Calculated properties

r2SCAN+rVV10 run on TiO2 (anatase, 8 f.u. cell, 1 Hf in place of Ti), (001) film at 0% biaxial strain, space group P-42m, the ideal anatase cell's axes a ≤ b (remark: not checked against measurements) finished: lattice constant a = 3.800 Å, lattice constant b = 3.800 Å, lattice constant c = 9.676 Å, volume per formula unit = 34.92 Å³
r2SCAN+rVV10 run on Ti-site-substituted SrTiO3 in the perovskite structure (1 Zr per 8 f.u.), stress-free, space group R3, pseudocubic axes a ≤ b ≤ c (remark: not checked against measurements) finished: lattice constant a = 3.929 Å, lattice constant b = 3.929 Å, lattice constant c = 3.929 Å, volume per formula unit = 60.64 Å³, mean bond angle at the anions that join octahedra = 167.8 degrees, largest deviation of a cell angle from 90° = 0.1 degrees
LDA run on (111) superlattice composed of the perovskites SrTiO3 and SrZrO3, 1 and 3 cation planes in turn, stress-free, space group P21/c, pseudocubic axes a ≤ b ≤ c (remark: not checked against measurements) finished: lattice constant a = 3.998 Å, lattice constant b = 4.012 Å, lattice constant c = 4.012 Å, volume per formula unit = 64.35 Å³, mean bond angle at the anions that join octahedra = 157.2 degrees, largest deviation of a cell angle from 90° = 0.2 degrees
PBEsol run on Ga/Cl co-substituted anatase TiO2 with 1 Ga on the Ti sublattice and 1 Cl on the O sublattice per 8 f.u., lowest arrangement found, stress-free, space group P1, the ideal anatase cell's axes a ≤ b (remark: not checked against measurements) finished: lattice constant a = 3.685 Å, lattice constant b = 4.294 Å, lattice constant c = 9.361 Å, volume per formula unit = 37.02 Å³, largest deviation of a cell angle from 90° = 0.4 degrees
PBEsol run on Ba-doped polar orthorhombic HfO2 (Pca2₁) with Ba on 3.12% of cation sites and charge-compensating vacancies on 1.56% of O sites, (001) film at -2% biaxial strain, one quasi-random Hf31BaO63 cell (remark: not checked against measurements) finished: lattice constant a = 5.144 Å, lattice constant b = 4.920 Å, lattice constant c = 5.138 Å
PBEsol run on Sc-doped wurtzite GaN with Sc on 16.7% of cation sites, stress-free, one quasi-random Ga40Sc8N48 cell finished: lattice constant a = 3.238 Å, lattice constant c = 5.202 Å
PBEsol run on rocksalt MgO, (111) film clamped to the lattice of TiN, space group Fm-3m, pseudocubic axes a ≤ b ≤ c (remark: not checked against measurements; functionals give different space groups) finished: lattice constant a = 4.207 Å, lattice constant b = 4.207 Å, lattice constant c = 4.207 Å, volume per formula unit = 18.61 Å³, largest deviation of a cell angle from 90° = 0.1 degrees
r2SCAN run on Eu-doped polar orthorhombic HfO2 (Pca2₁) with Eu on 12.5% of cation sites and charge-compensating vacancies on 3.12% of O sites, stress-free, one quasi-random Hf28Eu4O62 cell (remark: not checked against measurements) finished: lattice constant a = 5.279 Å, lattice constant b = 5.080 Å, lattice constant c = 5.137 Å
r2SCAN run on wurtzite AlN with Mg on 25% of the cation sites and Si on 25% of the cation sites, stress-free, one quasi-random Al24Mg12Si12N48 cell (remark: not checked against measurements) finished: lattice constant a = 3.128 Å, lattice constant c = 4.987 Å
r2SCAN+rVV10 run on rutile TiO2, (100) film strained 50% of the way to the lattice of RhO2, space group Pnn2, the ideal rutile cell's axes (remark: not checked against measurements) finished: lattice constant a = 4.567 Å, lattice constant b = 4.528 Å, lattice constant c = 3.018 Å, volume per formula unit = 31.20 Å³
r2SCAN run on Zr2Au (I4/mmm) (remark: the lattice has imaginary phonons at 295 K in one or more functionals) finished: lattice constant a = 3.296 Å, lattice constant c = 11.676 Å [observed: a = 3.28, c = 11.6 Å (C11b)]
LDA run on polar o-Hf0.5Zr0.5O2 co-doped on the cation sublattice with Sc (3.12%) and P (3.12%), stress-free, one quasi-random Hf15Zr15ScPO64 cell (remark: not checked against measurements) finished: lattice constant a = 5.202 Å, lattice constant b = 4.993 Å, lattice constant c = 5.020 Å